compound; symmetry; system; method; remark; result
Mg2YAg; Imm2; -; OFR2; -; D(E) averaged from about 0.4 eV below to about 0.4 eV above EF 0.564 states/eV per atom
monoclinic hafnium selenide (HfSe₃); P2₁/m, no. 11; -; rVV10; -; D(E) averaged from about 0.4 eV below to about 0.4 eV above EF 0.142 states/eV per atom
triclinic vanadium selenide (V₉Se₈); P1, no. 1; -; DFT (r2SCAN); -; D(E) averaged from about 0.4 eV below to about 0.4 eV above EF 0.609 states/eV per atom
Co2HfSi2; I4/mmm; Zn substituting for Co, 1 in 10; DFT (r2SCAN); -; D(E) averaged from about 0.4 eV below to about 0.4 eV above EF 0.507 states/eV per atom
tetragonal NiSbO₄; I4₁md, no. 109; -; rMS-RPBEl; -; "D(E) averaged from about 0.4 eV below to about 0.4 eV above EF 0.117 states/eV per atom; spin polarization P close to the Fermi level 97.90 %; highest spin magnetic moment among all atomic sites 0.978 μ_B"
CaRhGa3; I4mm; neutral Ga-on-Rh antisite, 25-atom cell; DFT (r2SCAN); -; D(E) averaged from about 0.4 eV below to about 0.4 eV above EF 0.412 states/eV per atom
NiAl2O4; I41/amd; Rh substituting for Ni, 1 in 4; LDA+U; -; "D(E) averaged from about 0.4 eV below to about 0.4 eV above EF 0.230 states/eV per atom; spin polarization P close to the Fermi level -22.56 %; cell spin magnetic moment 8.745 μ_B; highest spin magnetic moment among all atomic sites 2.013 μ_B"
hexagonal Sr-Pd-Ag compound SrPdAg₄; P-6m2, no. 187; neutral Ag antisite on the Pd site, 36 atoms/cell; DFT-PBEsol; -; D(E) averaged from about 0.4 eV below to about 0.4 eV above EF 0.325 states/eV per atom
Y2FeRu3As2P2; C2; -; hybrid DFT (HSE06); -; "D(E) averaged from about 0.4 eV below to about 0.4 eV above EF 0.261 states/eV per atom; mixing enthalpy with respect to I4mm YRu₂AsP and I4mm YFe₂AsP 11.31 meV atom⁻¹"
hexagonal antiperovskite Ba₃NaN; -; neutral N vacancy, 30 atoms/cell; DFT-PBEsol; -; D(E) averaged from about 0.4 eV below to about 0.4 eV above EF 0.952 states/eV per atom
cubic calcium indium oxide (CaIn₅O₈); F-43m, no. 216; Zn replacing In (4-fold site), site fraction 1/20; hybrid DFT (HSE06); doubtful: the k-mesh, or the interpolation on it, may be too coarse; D(E) averaged from about 0.4 eV below to about 0.4 eV above EF 0.075 states/eV per atom
tetragonal nickel boride (Ni₂B); I4/mcm, no. 140; S replacing B, site fraction 1/8; HSE03; -; D(E) averaged from about 0.4 eV below to about 0.4 eV above EF 0.352 states/eV per atom
cubic Ba-Sr-Pd compound BaSr₃Pd; Pm-3m, no. 221; neutral O interstitial defect, 35 atoms/cell; DFT-PBEsol; -; D(E) averaged from about 0.4 eV below to about 0.4 eV above EF 0.829 states/eV per atom
tetragonal ZnPdLa₂As₂O₂; P-4m2, no. 115; -; hybrid DFT (HSE06); -; D(E) averaged from about 0.4 eV below to about 0.4 eV above EF 0.314 states/eV per atom
tetragonal Si₁₁C; P-4m2, no. 115; neutral C vacancy, 48 atoms/cell; DFT (r2SCAN); -; D(E) averaged from about 0.4 eV below to about 0.4 eV above EF 0.068 states/eV per atom
tetragonal barium indium germanide (BaIn₄Ge₂); P4₂/mnm, no. 136; As replacing Ge, site fraction 1/8; DFT (r2SCAN); -; D(E) averaged from about 0.4 eV below to about 0.4 eV above EF 0.436 states/eV per atom
tetragonal lanthanum palladium germanide (LaPd₄Ge₂); P4₂/mnm, no. 136; Al replacing Ge, site fraction 1/8; DFT (r2SCAN); -; D(E) averaged from about 0.4 eV below to about 0.4 eV above EF 0.512 states/eV per atom
Sr2Au4Al3Ge; P-4m2; -; AM05; -; D(E) averaged from about 0.4 eV below to about 0.4 eV above EF 0.418 states/eV per atom
orthorhombic AuSbTe₂; Cmmm, no. 65; -; rev-vdW-DF2; -; D(E) averaged from about 0.4 eV below to about 0.4 eV above EF 0.504 states/eV per atom
Nb4V2CN5; P3m1; S substituting for N (site 4 of 5), 1 in 20; hybrid DFT (HSE06); -; D(E) averaged from about 0.4 eV below to about 0.4 eV above EF 0.234 states/eV per atom
G-phase Al₁₆Co₇Ti₆; -; -; hybrid DFT (HSE06); -; D(E) averaged from about 0.4 eV below to about 0.4 eV above EF 0.543 states/eV per atom
rhombohedral Sc-Ru-Cu-Ga compound Sc₄RuCu₂Ga; R-3m, no. 166; -; hybrid DFT (HSE06); -; D(E) averaged from about 0.4 eV below to about 0.4 eV above EF 0.456 states/eV per atom
monoclinic strontium copper oxide (SrCuO₂); P2₁/m, no. 11; -; MS-PBEl; -; D(E) averaged from about 0.4 eV below to about 0.4 eV above EF 0.169 states/eV per atom
Y2IrPt3Al4; P-4m2; -; r2SCAN+SOC; -; D(E) averaged from about 0.4 eV below to about 0.4 eV above EF 0.491 states/eV per atom
cubic V-Mo compound V₃Mo₅; Im-3m, no. 229; -; DFT-PBEsol; -; D(E) averaged from about 0.4 eV below to about 0.4 eV above EF 0.656 states/eV per atom
cubic Ti-Ru-Ni-Al compound TiRuNiAl; F-43m, no. 216; neutral Al antisite on the Ru site, 32 atoms/cell; hybrid DFT (HSE06); -; D(E) averaged from about 0.4 eV below to about 0.4 eV above EF 0.510 states/eV per atom
tetragonal Ta-Co-Al compound TaCo₃Al₂; P4/mmm, no. 123; -; DFT (r2SCAN); doubtful: the average over energy may be far from the value at the Fermi level itself, and can even change the other way; D(E) averaged from about 0.4 eV below to about 0.4 eV above EF 0.505 states/eV per atom
hexagonal niobium sulfide (Nb₃S₄); P6₃/m, no. 176; B replacing S (6-fold site), site fraction 1/16; GFN1-xTB (tight binding); -; D(E) averaged from about 0.4 eV below to about 0.4 eV above EF 1.048 states/eV per atom
orthorhombic Ta-Nb-W-Mo compound TaNbWMo; Cmm2, no. 35; Mn replacing Ta, site fraction 1/9; hybrid DFT (HSE06); -; D(E) averaged from about 0.4 eV below to about 0.4 eV above EF 0.521 states/eV per atom
rhombohedral Pt-Pd-In compound PtPd₃In₄; R3, no. 146; Co replacing Pd, site fraction 1/12; DFT (r2SCAN); doubtful; D(E) averaged from about 0.4 eV below to about 0.4 eV above EF 0.249 states/eV per atom
ε-Al₈Fe₅; -; Sc replacing Al (12-fold site), site fraction 1/16; DFT-PBEsol; -; "D(E) averaged from about 0.4 eV below to about 0.4 eV above EF 0.618 states/eV per atom; spin polarization P close to the Fermi level -46.75 %; cell spin magnetic moment 14.42 μ_B; highest spin magnetic moment among all atomic sites 1.791 μ_B"
hexagonal Sr-Pt-Ga compound SrPtGa; P-6m2, no. 187; -; DFT (r2SCAN); -; D(E) averaged from about 0.4 eV below to about 0.4 eV above EF 0.604 states/eV per atom